Simulation summary

A15 Ta<sub>3</sub>Si | DFT (r2SCAN) | Poisson's ratio (Hill average): 0.325 | longitudinal speed of sound in a polycrystal: 4.713 km/s | transverse speed of sound in a polycrystal: 2.401 km/s | elastic Debye temperature: 314.2 K